Simulation summary

PBEsol run on Ni2FeMn (Pmmm), -1.5% biaxial strain in the (010) plane finished: maximum first-shell bond length around iron = 2.481 Å, strain component in the direction normal to (010) = 1.487 %
PBE run on B27 FeB finished: maximum first-shell bond length around iron = 2.152 Å
rVV10 run on FeTiTe4 (P2/m), -1% biaxial strain in the (100) plane finished: maximum first-shell bond length around iron = 2.703 Å, strain component in the direction normal to (100) = 1.167 %
PBE run on Sn2FeMn5 (Amm2), +2.4% biaxial strain in the (010) plane finished: maximum first-shell bond length around iron = 3.078 Å, strain component in the direction normal to (010) = -1.560 %
PBE run on Fe3Mo3ZrSi6 (Cmm2) (remark: not the ground state) finished: maximum first-shell bond length around iron = 2.709 Å
PBE run on NiFeB2 (Pmn21), +2.4% biaxial strain in the (001) plane (remark: doubtful) finished: maximum first-shell bond length around iron = 2.143 Å
PBEsol run on NiCoFeMn (Pmm2), +1.6% uniaxial strain along [100] finished: maximum first-shell bond length around iron = 2.514 Å, ⟨ε⊥⟩ = -0.339 %
PBE run on Ni4Fe3 (C2/m), -3% biaxial strain in the (100) plane finished: maximum first-shell bond length around iron = 2.607 Å, strain component in the direction normal to (100) = 3.017 %
PBE run on Fe2MoB4 (Immm), +0.75% biaxial strain in the (100) plane finished: maximum first-shell bond length around iron = 2.188 Å, strain component in the direction normal to (100) = -0.543 %
PBE run on RhFeSc (Imma), +3% biaxial strain in the (001) plane finished: maximum first-shell bond length around iron = 2.542 Å, strain component in the direction normal to (001) = -3.102 %
rVV10 run on orthorhombic FeSe (Cmme) finished: maximum first-shell bond length around iron = 2.645 Å
PBEsol run on Fe2OSe (Cmmm), +1% biaxial strain in the (001) plane finished: maximum first-shell bond length around iron = 1.939 Å, strain component in the direction normal to (001) = -1.831 %
PBE run on LiFePO4 (Pnma) (remark: not the ground state) finished: maximum first-shell bond length around iron = 2.271 Å
PBE run on Ni4Co2FeMn (Pmm2) finished: maximum first-shell bond length around iron = 2.516 Å
PBEsol run on Ni3Fe5 (C2), -1.5% uniaxial strain along [010] finished: maximum first-shell bond length around iron = 2.600 Å, ⟨ε⊥⟩ = 0.576 %
PBEsol run on Ni4PdPtFe2 (Pmmm), -2% biaxial strain in the (001) plane finished: maximum first-shell bond length around iron = 2.573 Å, strain component in the direction normal to (001) = 2.240 %
PBE run on CuCoFe2 (P2/m), +1.2% biaxial strain in the (001) plane finished: maximum first-shell bond length around iron = 2.575 Å, strain component in the direction normal to (001) = -0.690 %
PBEsol run on FeRuS4 (P2/m), +1.5% biaxial strain in the (010) plane finished: maximum first-shell bond length around iron = 2.251 Å, strain component in the direction normal to (010) = -0.943 %
PBEsol run on Fe3Mn2 (Fmmm), -1.2% biaxial strain in the (001) plane finished: maximum first-shell bond length around iron = 2.426 Å, strain component in the direction normal to (001) = 0.837 %
PBE run on MnP-type FeAs (Pnma), -1.2% biaxial strain in the (010) plane finished: maximum first-shell bond length around iron = 2.472 Å, strain component in the direction normal to (010) = 1.158 %
PBEsol run on Ni3Co3Fe2 (Fmmm), -1.5% uniaxial strain along [010] finished: maximum first-shell bond length around iron = 2.479 Å, ⟨ε⊥⟩ = 0.596 %
PBEsol run on Sn3Co2Fe (Cmmm), +1% uniaxial strain along [100] finished: maximum first-shell bond length around iron = 2.653 Å, ⟨ε⊥⟩ = -0.257 %
PBE run on Ni4Pt4CoFe3 (Pmm2), -1% uniaxial strain along [100] finished: maximum first-shell bond length around iron = 2.732 Å, ⟨ε⊥⟩ = 0.374 %
PBE run on MnFe2Co (P2/m), +2% biaxial strain in the (001) plane finished: maximum first-shell bond length around iron = 2.509 Å, strain component in the direction normal to (001) = -1.490 %